Task: estimate the r2SCAN+rVV10 with HSE06 band edges result for Au (111)/Ba2ZrO4 (001), coincidence cell 2 (remark: this method failed a lab check: a barrier's change between two metals on one substrate).
Answer: electron barrier 2.88 eV and hole barrier 1.73 eV

Task: estimate the r2SCAN+rVV10 with HSE06 band edges result for ZnO (0001)A grown on NaErS2 (0001) (remark: 4f levels left out).
Answer: valence offset (film less substrate) -0.0924 eV and conduction offset (film less substrate) -0.709 eV

Q: What does DFT (r2SCAN) give for tetragonal PrCuAl3 [No. 107]?
A: The bulk modulus is 89 GPa.

Task: estimate the r2SCAN+rVV10 result for CoSi (100) on a FePt (001) substrate.
Answer: work of separation 4.19 J/m², shortest distance across 2.22 Å and contact potential 0.0641 eV

Task: estimate the r2SCAN+rVV10 with HSE06 band edges result for Ag2MoO4 (110) grown on BP (110).
Answer: valence offset (film less substrate) -0.508 eV and conduction offset (film less substrate) 1.04 eV

Q: What does DFT (r2SCAN) give for a-HfO2 with a ReSi3 overlayer (remark: a learned potential made the glass; this method failed a lab check: effective work function on HfO₂)?
A: The effective work function is 3.75 eV.

Task: estimate the r2SCAN+rVV10 result for a SnS2/Mo0.75W0.25Se2 heterobilayer.
Answer: binding energy 14.8 meV/Å², spacing 3.45 Å and interface dipole 0.0172 eV

Q: What does r2SCAN+rVV10 with HSE06 band edges give for Nb5Se4 (110)/cubic ZrO2 (111), coincidence cell 3 (remark: this method failed a lab check: a barrier's change between two metals on one substrate)?
A: The electron barrier is 0.761 eV and the hole barrier is 4.23 eV.

Task: estimate the r2SCAN+rVV10 result for IrO2 (110) on a BaS3 (001) substrate.
Answer: shortest distance across 2.28 Å and interface dipole 0.659 eV

Q: What does r2SCAN+rVV10 give for SrSn2As2 (0001) on a Cu (110) substrate, coincidence cell 4?
A: The work of separation is 1.35 J/m², the shortest distance across is 2.47 Å and the contact potential is -0.831 eV.

Task: estimate the DFT (r2SCAN) result for orthorhombic LaSnBi [No. 63].
Answer: shear modulus 33 GPa and Young's modulus 83 GPa

Task: estimate the a dielectric-dependent hybrid+SOC result for the β-Al1.25In0.5Ga0.25O3/β-Ga2O3 heterojunction, (010) orientation, at the in-plane lattice constant of β-Ga2O3 (remark: this method failed a lab check: barrier for holes).
Answer: hole barrier from the first layer into the second -0.121 eV

Task: estimate the dielectric-dependent PBE0 result for the a-Nb0.7Ti0.3O2.35/GaN interface (remark: a learned potential made the glass).
Answer: calculated insulator gap 5.31 eV

Q: What does HSE06 with r2SCAN's spin-orbit shift give for a WTeS/TeO2 heterobilayer?
A: The calculated lower sheet's gap is 3.67 eV and the calculated upper sheet's gap is 1.65 eV.

Task: estimate the a dielectric-dependent hybrid+SOC result for the β-(Al0.25Ga0.75)2O3/β-Al0.75In0.5Ga0.75O3 heterojunction, (010) orientation, at the in-plane lattice constant of β-Ga2O3 (remark: this method failed a lab check: barrier for holes).
Answer: hole barrier from the first layer into the second 0.0253 eV

Q: What does r2SCAN+rVV10 give for NiSb (10-11) on a W2B (001) substrate?
A: The work of separation is 3.92 J/m², the shortest distance across is 2.37 Å and the contact potential is -0.763 eV.

Task: estimate the r2SCAN+rVV10 with HSE06 band edges result for perovskite CaSnO3 (100) grown on CuGaSe2 (110).
Answer: valence offset (film less substrate) -3.18 eV and conduction offset (film less substrate) -0.340 eV

Q: What does r2SCAN+rVV10 with HSE06 band edges give for PbBrF (001) grown on BaMg2Sb2 (0001)?
A: The valence offset (film less substrate) is -3.51 eV and the conduction offset (film less substrate) is -1.41 eV.

Task: estimate the r2SCAN+rVV10 with HSE06 band edges result for AlSb (110) grown on CuGaSe2 (101).
Answer: valence offset (film less substrate) 0.462 eV and conduction offset (film less substrate) 0.653 eV

Q: What does r2SCAN+rVV10 give for PrMg (110) on a La2O2Se (0001) substrate, coincidence cell 4 (remark: this method failed a lab check: work of separation)?
A: The work of separation is 0.969 J/m².

Q: What does r2SCAN+rVV10 give for the Re (0001)/δ-MoN-type MoN (10−10) interface?
A: The work of separation is 3.77 J/m², the work of adhesion (at most twice the metal's surface energy) is 3.77 J/m², the contact angle is 79.8 degrees and the spacing is 1.63 Å.

Q: What does r2SCAN+rVV10 with HSE06 band edges give for Al (100)/Bi2O2Se (103), coincidence cell 2 (remark: this method failed a lab check: a barrier's change between two metals on one substrate)?
A: The electron barrier is -0.554 eV and the hole barrier is 1.50 eV.

Task: estimate the r2SCAN+rVV10 with HSE06 band edges result for Al (100)/SnO (001) (remark: this method failed a lab check: a barrier's change between two metals on one substrate).
Answer: electron barrier -0.184 eV and hole barrier 0.427 eV

Task: estimate the r2SCAN+rVV10 result for I41/amd Sn(100) on P-6m2 TaN(10-11), fit 4.
Answer: work of separation 3.00 J/m², shortest distance across 2.83 Å and contact potential -0.0718 eV